* Cs2NaNbOF5 [I4mm, no. 107], vanadium on the Nb site, 1 out of 4: hybrid DFT (HSE06) substitution energy -3.79 eV
* lithium oxide (Li2O) [Fm-3m, no. 225], (311) slab, slab thickness = 9.7 Å: hybrid DFT (HSE06) electron affinity 1.20 eV
* Sr2VInAl2S8 [P-42m, no. 111]: DFT (r2SCAN) volume 24.9 Å³ per atom
* GdVO4, (100) film, about 7 Å thick: DFT (r2SCAN) net magnetic moment 1.17 μB per atom
* La2MoO6 [P21/c, no. 14], neutral La self-interstitial (La_i), supercell size: 36 atoms: DFT (r2SCAN) net spin moment of the cell 1 μB, largest spin moment on one atom 0.526 μB
* Cu4SnSb [F-43m, no. 216]: WC density of states within about 0.4 eV of the Fermi level 0.322 states/eV per atom
* (10-10) Pt3SeTe5 surface [P31m, no. 157], slab thickness = 6.0 Å: DFT (r2SCAN) surface energy 0.82 J/m²
* CoMoAs2 [P63/mmc]: DFT (PBEsol) formation energy -0.34 eV per atom
* In8TeS2Se5 [Pm, no. 6], free-standing 2D crystal, 2 monolayers: r²SCAN+D3(BJ) (remark: doubtful) ionization potential 5.75 eV
* B1 lead telluride, Re on the Pb site (Re_Pb), 6.25% Re-doped: hybrid DFT (HSE06) (remark: doubtful) calculated widest gap near the Fermi level 0.469 eV, calculated gap between filled and empty levels 0.469 eV [measured: undoped PbTe (rock salt, Fm-3m): band gap 0.31 eV (300 K)]
* antiferrodistortive STO, Na on the Sr site (Na_Sr), 1 out of 8: hybrid DFT (HSE06) (remark: doubtful) net spin moment of the cell 1 μB
* Zr4ZnIn [C2/m], (110) surface, 7.2 Å film: DFT (PBEsol) density of states within about 0.2 eV of the Fermi level 0.953 states/eV per atom
* (10-10) Nb4V2Mo3 surface [P-3m1, no. 164], slab thickness = 3.9 Å: DFT (r2SCAN) surface energy 2.80 J/m²
* (001) CoNi2Sn4 surface [C2/m, no. 12], slab thickness = 5.0 Å: hybrid DFT (HSE06) (remark: doubtful) work function 4.16 eV
* Y4ScSe4 [I4/m, no. 87], Zr on the Y site (Zr_Y), 1 out of 16: DFT (PBEsol) density of states within about 0.4 eV of the Fermi level 0.613 states/eV per atom
* Cd6HgSe7 [R3m, no. 160], Zn on the Cd site (Zn_Cd) (site 4 of 6), 1 out of 18: DFT (r2SCAN) substitution energy -0.07 eV
* VMo2TaS8 [P-6m2]: HSE06+D3(BJ) largest spin moment on one atom 1.235 μB
* ordered Si0.5Ge0.25Sn0.25 [Ama2, no. 40]: DFT (PBEsol) volume 24.0 Å³ per atom
* Ca4Ga8SnGe3 [I4/mmm, no. 139]: DFT (PBEsol) (remark: doubtful: the cell and its end members may not have kept one structure) energy of mixing from CaGa2Sn and CaGa2Ge in the P4/mmm structure 3.023 meV/atom
* europium(II) iodide (EuI2) [Pnma, no. 62], (100) slab, slab thickness = 12.1 Å: DFT (PBEsol) largest spin moment on one atom 6.944 μB
* Cu2RuPtZn [C2, no. 5]: DFT (PBEsol) formation energy 0.03 eV per atom
* BaPd4B [Pnma, no. 62], neutral Pd self-interstitial (Pd_i), supercell size: 24 atoms: DFT (r2SCAN) density of states within about 0.4 eV of the Fermi level 0.277 states/eV per atom
* Hg2SeTe [I-42d], (110) surface, 9.0 Å film: hybrid DFT (HSE06) electron affinity 4.25 eV
* (100) Cs2AuH5 surface [I4mm, no. 107], slab thickness = 6.2 Å: hybrid DFT (HSE06) calculated smallest direct gap 2.821 eV